DFT results

The fluorine–fluorine complex (F_i–F_i) in Si (charge 0, C2h symmetry, local vibrational mode: the 2nd highest of 2 found about its light atoms, shared by the defect's F and F) was studied in HSE06 at r2SCAN's lattice (remark: further local modes may be missing), where its harmonic vibrational frequency (64-site supercell, single k-point) equals 576 cm-1. The band of the O-H stretch of weakly hydrogen-bonded OH bonded to two Al (3 modes per cell) at the reacting site before the step O-H* + O-HfCl3* → (O)2HfCl2* + HCl (earlier: HfCl4 binds at O-H and loses Cl as HCl) on surface-hydroxylated α-Al2O3(0001) with bridge-bonded OH at an areal density of 15.3 nm⁻² (simulation cell of 1.4 nm²) was studied in r2SCAN+rVV10 (remark: such values missed their lab check in r2SCAN+rVV10), where its intensity-weighted mean harmonic frequency equals 3723 cm-1 and its harmonic vibrational frequency upon H-to-D isotopic substitution equals 2711 cm-1. The band of the Si-O stretch of OH bonded to Si (mixed with the motion of the slab's own bonds; symmetric Si-O stretch of OH bonded to Si; 4 modes per cell) at the reacting site before the step O-H* + HfCl4 → O-HfCl3* + HCl on a-SiO2 surface at a coverage of 4.1 OH/nm² (simulation cell of 1.5 nm²) was studied in rev-vdW-DF2 (remark: such values missed their lab check in r2SCAN+rVV10; one small patch, and a learned potential made the glass), where its intensity-weighted mean harmonic frequency equals 929 cm-1. The band of the antisymmetric Si-H stretch of SiH3 bonded to Ge (2 modes per cell) at the reacting site after the step SiH4(g) → SiH3* + H* (at two bonded surface atoms (bare Ge and bare Ge)) on otherwise H-covered Ge(110) (1.4 nm² cell) was studied in GGA-PBEsol (remark: the product may have lower forms), where its intensity-weighted mean harmonic frequency equals 2148 cm-1. The band of the bend of SiH bonded to two Ge and Si (mixed with the bend of SiH bonded to three Ge; 5 modes per cell) on H-passivated Si0.5Ge0.5(100)-2×1 surface with one H atom per dimer atom (simulation cell of 1.2 nm²) was studied in r2SCAN+rVV10 (remark: one random arrangement of the alloy), where its intensity-weighted mean harmonic frequency equals 617 cm-1 and its harmonic vibrational frequency upon H-to-D isotopic substitution equals 458 cm-1. Within HSE06 at r2SCAN's lattice, the carbon–magnesium complex (C_O–Mg_Hf) in monoclinic HfO2 (P2_1/c) (charge +2, at a 3-fold site of O, C1 symmetry, local vibrational mode: the 2nd highest of 3, mainly a stretch of O-C) (remark: its lab check passed, but had no case like this) is found to have a harmonic vibrational wavenumber of 1192 cm-1. Within RPBE at r2SCAN's lattice, the carbon–carbon complex (C_O–C_O) in c-In2O3 (charge +4, C1 symmetry, local vibrational mode: the 2nd highest of 6 found about its light atoms) (remark: its lab check passed, but had no case like this; further local modes may be missing) is found to have a harmonic vibrational wavenumber of 1174 cm-1. A phosphorus atom occupying a gallium lattice site (P_Ga) in GaN (charge +2, C3v symmetry, local vibrational mode: the 4th highest of 5, 2-fold degenerate, in a phonon gap) was studied in r²SCAN (remark: its lab check passed, but had no case like this), where its harmonic vibrational wavenumber equals 364 cm-1. Within r²SCAN, the carbon–germanium complex (C_Si–Ge_Si) in 4H-SiC (4H polytype, charge 0, Cs symmetry, local vibrational mode: the highest of 4, mostly of atoms other than the defect's C, in a phonon gap) (remark: its lab check passed, but had no case like this) is found to have a harmonic vibrational wavenumber of 715 cm-1. The band of the rock of NH2 bonded to Si (one mode per cell) at the reacting site after the step N-H* + SiMe3Cl → N-SiMe2Cl* + CH4 on NH2/NH-terminated β-Si3N4(0001) (6.0 NH2 nm⁻², 6.0 NH nm⁻²) (simulation cell of 1.5 nm²) was studied in rev-vdW-DF2 (remark: such values missed their lab check in r2SCAN+rVV10; the product may have lower forms; less sure, as it couples to atoms that were held), where its ω_harm equals 870 cm-1. Within ωB97X-D3(BJ), gaseous GeH2Cl⁺ (singlet, cation of: chlorogermyl radical) is found to have a harmonic wave number ν̃ of vibration 1 of 6 in order of increasing energy of 537 cm-1, a harmonic wave number ν̃ of vibration 2 of 6 in order of increasing energy of 571 cm-1, a harmonic wave number ν̃ of vibration 3 of 6 in order of increasing energy of 669 cm-1, a harmonic wave number ν̃ of vibration 4 of 6 in order of increasing energy of 841 cm-1, a harmonic wave number ν̃ of vibration 5 of 6 in order of increasing energy of 2258 cm-1 and a harmonic wave number ν̃ of vibration 6 of 6 in order of increasing energy of 2304 cm-1. Within ωB97X-D3(BJ), gaseous SnFI2⁺ (singlet, cation of: fluorodiiodotin) is found to have a harmonic wave number ν̃ of vibration 1 of 6 in order of increasing energy of 56 cm-1, a harmonic wave number ν̃ of vibration 2 of 6 in order of increasing energy of 96 cm-1, a harmonic wave number ν̃ of vibration 3 of 6 in order of increasing energy of 134 cm-1, a harmonic wave number ν̃ of vibration 4 of 6 in order of increasing energy of 208 cm-1, a harmonic wave number ν̃ of vibration 5 of 6 in order of increasing energy of 309 cm-1 and a harmonic wave number ν̃ of vibration 6 of 6 in order of increasing energy of 693 cm-1. The aluminum–oxygen complex (Al_Zn–O_i) in InGaZnO4 (P2/m) (Ga and Zn ordered in rows, charge -1, C1 symmetry, local vibrational mode: the 3rd highest of 5 found about its light atoms, mostly of atoms other than the defect's O and Al) was studied in RPBE at r2SCAN's lattice (remark: its lab check passed, but had no case like this; further local modes may be missing), where its harmonic vibrational frequency (84-site supercell, single k-point) equals 782 cm-1. The phosphorus–hydrogen complex (P_Si–H_i) in zircon-type HfSiO4 (charge -2, C1 symmetry, local vibrational mode: the highest of 2, mainly a stretch of Si-H) was studied in RPBE at r2SCAN's lattice (remark: the structure may be metastable in r2SCAN; rough, as the stretch pulls hard on its neighbours), where its harmonic vibrational wavenumber equals 2022 cm-1. The band of the C-H stretch of CH2 bonded to C and three Ru (the lower in wavenumber of 2 such; one mode per cell) at the reacting site before the step Et* + H* → C2H6 (earlier: C2H6 dissociates at a bond to H) on bare Ru(0001) surface (simulation cell of 1.0 nm²) was studied in r2SCAN+rVV10 (remark: such values missed their lab check in r2SCAN+rVV10), where its ω_harm equals 2307 cm-1 and its harmonic vibrational frequency upon H-to-D isotopic substitution equals 1682 cm-1. The band of the As-H stretch of AsH bonded to three Al (one mode per cell) at the reacting site after the step AsH2C(CH3)3(g) → AsHC(CH3)3* + H* (at two bonded surface atoms (bare Al and bare As)) on clean AlAs(110) (1.4 nm² cell) was studied in r2SCAN+rVV10 (remark: the product may have lower forms), where its ω_harm equals 2186 cm-1, its Morse estimate of the anharmonic vibrational wave number equals 2105 cm-1 and its harmonic vibrational frequency upon H-to-D isotopic substitution equals 1556 cm-1. Within RPBE at r2SCAN's lattice, B on Mg's site next to interstitial H in MgO (Fm-3m) (charge +2, Cs symmetry, local vibrational mode: the 2nd highest of 7, mainly a stretch of O-B) (remark: its lab check passed, but had no case like this) is found to have a harmonic vibrational wavenumber of 1174 cm-1. gaseous SnFCl (name: chlorofluorotin) was studied in ωB97X-D3(BJ), where its harmonic wave number ν̃ of vibration 1 of 3 in order of increasing energy equals 163 cm-1, its harmonic wave number ν̃ of vibration 2 of 3 in order of increasing energy equals 368 cm-1 and its harmonic wave number ν̃ of vibration 3 of 3 in order of increasing energy equals 599 cm-1.